Calculated properties

trigonal MgZn5Se3Te3 [P3m1, #156] by GGA-PBEsol -> second-order elastic constant C13 31.32 GPa, second-order elastic constant C33 104.6 GPa, second-order elastic constant C44 15.39 GPa, Hill-averaged Poisson ratio 0.324, speed of sound (longitudinal, polycrystalline) 3.926 km s⁻¹, vt (polycrystal) 2.004 km s⁻¹
tetragonal HfNbCN [P4/mmm, #123] by GGA-PBEsol -> second-order elastic constant C13 105.7 GPa, second-order elastic constant C33 732.0 GPa, second-order elastic constant C44 164.3 GPa, Hill-averaged Poisson ratio 0.227, speed of sound (longitudinal, polycrystalline) 7.152 km s⁻¹, vt (polycrystal) 4.250 km s⁻¹
trigonal Ga3PAs2 [P3m1, #156] by GGA-PBE -> second-order elastic constant C13 31.71 GPa, second-order elastic constant C33 140.0 GPa, second-order elastic constant C44 37.98 GPa, Hill-averaged Poisson ratio 0.239, empirical Vickers hardness estimate 6.449 GPa, speed of sound (longitudinal, polycrystalline) 5.159 km s⁻¹
tetragonal Pd3Cu [I4/mmm, #139] by GGA-PBEsol -> second-order elastic constant C13 169.2 GPa, second-order elastic constant C33 241.3 GPa, second-order elastic constant C44 87.79 GPa, Hill-averaged Poisson ratio 0.367, speed of sound (longitudinal, polycrystalline) 4.853 km s⁻¹, vt (polycrystal) 2.225 km s⁻¹
tetragonal Ga4P3As [I-42m, #121] by DFT-LDA -> second-order elastic constant C13 60.47 GPa, second-order elastic constant C33 135.9 GPa, second-order elastic constant C44 67.97 GPa, Hill-averaged Poisson ratio 0.241, empirical Vickers hardness estimate 8.113 GPa, speed of sound (longitudinal, polycrystalline) 5.868 km s⁻¹
Al4Se3S [P3m1] by PBE+D3(BJ) -> second-order elastic constant C13 9.48 GPa, second-order elastic constant C33 36.99 GPa, second-order elastic constant C44 8.47 GPa
Al2AsSb [P-4m2] by GGA-PBE -> second-order elastic constant C13 41.21 GPa, second-order elastic constant C33 88.08 GPa, second-order elastic constant C44 42.27 GPa, Hill-averaged Poisson ratio 0.254, empirical Vickers hardness estimate 5.065 GPa, speed of sound (longitudinal, polycrystalline) 5.106 km s⁻¹
hexagonal TaNbC2 [P-6m2, #187] by GGA-PBE -> second-order elastic constant C13 137.9 GPa, second-order elastic constant C33 706.2 GPa, second-order elastic constant C44 57.42 GPa, unscreened plasma energy averaged over polarisation directions 5.252 eV, intraband plasma energy for polarisation parallel to the basal plane 5.632 eV, unscreened plasma frequency along c 4.394 eV
rhombohedral AgAl [R-3m, #166] by DFT-LDA -> second-order elastic constant C13 79.06 GPa, second-order elastic constant C33 228.4 GPa, second-order elastic constant C44 35.08 GPa, Hill-averaged Poisson ratio 0.373, speed of sound (longitudinal, polycrystalline) 4.768 km s⁻¹, vt (polycrystal) 2.147 km s⁻¹
wurtzite MgTe [P6_3mc, #186] by GGA-PBE -> second-order elastic constant C13 23.17 GPa, second-order elastic constant C33 55.99 GPa, second-order elastic constant C44 10.62 GPa, Hill-averaged Poisson ratio 0.342, speed of sound (longitudinal, polycrystalline) 3.704 km s⁻¹, vt (polycrystal) 1.815 km s⁻¹
trigonal YScGaN3 [P3m1, #156] by GGA-PBE -> second-order elastic constant C13 86.94 GPa, second-order elastic constant C33 357.8 GPa, second-order elastic constant C44 68.10 GPa, Hill-averaged Poisson ratio 0.339, speed of sound (longitudinal, polycrystalline) 6.834 km s⁻¹, vt (polycrystal) 3.375 km s⁻¹
trigonal GeSe2 [P-3m1, #164] by optB88-vdW -> second-order elastic constant C13 23.28 GPa, second-order elastic constant C33 22.65 GPa, second-order elastic constant C44 8.52 GPa, Hill-averaged Poisson ratio 0.300
tetragonal Pb3Si [P-4m2, #115] by r²SCAN -> second-order elastic constant C13 30.76 GPa, second-order elastic constant C33 48.21 GPa, second-order elastic constant C44 13.09 GPa, Hill-averaged Poisson ratio 0.360, speed of sound (longitudinal, polycrystalline) 2.610 km s⁻¹, vt (polycrystal) 1.221 km s⁻¹
tetragonal BaSnO2 [P4mm, #99] by optB88-vdW -> second-order elastic constant C13 43.77 GPa, second-order elastic constant C33 45.68 GPa, second-order elastic constant C44 19.89 GPa, Hill-averaged Poisson ratio 0.342
rhombohedral MgHgS2 [R3m, #160] by DFT-LDA -> second-order elastic constant C13 45.35 GPa, second-order elastic constant C33 91.62 GPa, second-order elastic constant C44 14.42 GPa, Hill-averaged Poisson ratio 0.379, speed of sound (longitudinal, polycrystalline) 4.084 km s⁻¹, vt (polycrystal) 1.805 km s⁻¹
tetragonal Tl2IBr [P4/mmm, #123] by DFT-LDA -> second-order elastic constant C13 6.78 GPa, second-order elastic constant C33 71.14 GPa, second-order elastic constant C44 2.65 GPa
Cd3ZnS3Se [R3m] by PBEsol+D3 -> second-order elastic constant C13 60.93 GPa, second-order elastic constant C33 115.6 GPa, second-order elastic constant C44 15.89 GPa
trigonal Cu2ClI [P3m1, #156] by GFN1-xTB (tight binding) -> second-order elastic constant C13 39.55 GPa, second-order elastic constant C33 83.62 GPa, second-order elastic constant C44 11.00 GPa
rhombohedral La2PbSnO6 [R-3, #148] by GGA-PBEsol -> second-order elastic constant C13 43.24 GPa, second-order elastic constant C33 116.1 GPa, second-order elastic constant C44 33.98 GPa, Hill-averaged Poisson ratio 0.308, speed of sound (longitudinal, polycrystalline) 4.502 km s⁻¹, vt (polycrystal) 2.372 km s⁻¹
infinite-layer CaCuO2 by r²SCAN -> second-order elastic constant C13 34.22 GPa, second-order elastic constant C33 199.3 GPa, second-order elastic constant C44 40.48 GPa, Hill-averaged Poisson ratio 0.271, speed of sound (longitudinal, polycrystalline) 6.978 km s⁻¹, vt (polycrystal) 3.913 km s⁻¹
trigonal NiZnSn2 [P-3m1, #164] by GGA-PBE -> second-order elastic constant C13 43.15 GPa, second-order elastic constant C33 133.2 GPa, second-order elastic constant C44 38.16 GPa, Hill-averaged Poisson ratio 0.300, speed of sound (longitudinal, polycrystalline) 3.927 km s⁻¹, vt (polycrystal) 2.099 km s⁻¹
tetragonal Sn2CGe [P-4m2, #115] by GGA-PBE -> second-order elastic constant C13 48.91 GPa, second-order elastic constant C33 107.9 GPa, second-order elastic constant C44 48.26 GPa
tetragonal SnSi7 [I-42m, #121] by DFT-LDA -> second-order elastic constant C13 57.81 GPa, second-order elastic constant C33 139.1 GPa, second-order elastic constant C44 66.70 GPa, Hill-averaged Poisson ratio 0.234, empirical Vickers hardness estimate 8.306 GPa, speed of sound (longitudinal, polycrystalline) 7.196 km s⁻¹
Ti2NBr [P-6m2] by GGA-PBE -> second-order elastic constant C13 44.74 GPa, second-order elastic constant C33 254.8 GPa, second-order elastic constant C44 50.32 GPa